Q: What does r²SCAN+U give for triclinic Co2As2O5 (P-1)?
A: The m*_DOS (electrons) is 7.8 m₀, the effective density of states at the conduction band edge at 300 K is 5.5e+20 cm⁻³, the ΔE to next CB (same spin) is 0.10 eV, the energy distance to the bottom of the conduction band of opposite spin is 0.26 eV, the hole effective mass is 12 m₀ and the DOS effective mass m*_DOS (holes) is 7.4 m₀.

Q: What does r²SCAN+U give for monoclinic Na2Ni(PO4)F (P21/c)?
A: The valence band effective density of states Nv at 300 K is 1.5e+20 cm⁻³, the valence-band separation Ev1 − Ev2 within the VBM spin channel is 0.00 eV and the energy spacing ΔE between the α- and β-spin valence-band tops is 0.24 eV.

Task: estimate the DFT (r2SCAN) result for cubic La12Ni6Bi (Im-3).
Answer: shortest Ni–Ni distance 2.55 angstrom, La–Ni nearest-neighbor distance 2.76 angstrom and La–Bi nearest-neighbor distance 3.74 angstrom

Q: What does DFT (r2SCAN) give for AcWO4F (C2/m)?
A: The m*_DOS (electrons) is 1.5 m₀, the effective density of states at the conduction band edge at 300 K is 4.6e+19 cm⁻³, the energy difference between the first and second conduction bands is 0.27 eV, the hole effective mass is 20 m₀, the DOS effective mass m*_DOS (holes) is 13 m₀ and the valence band effective density of states Nv at 300 K is 1.1e+21 cm⁻³.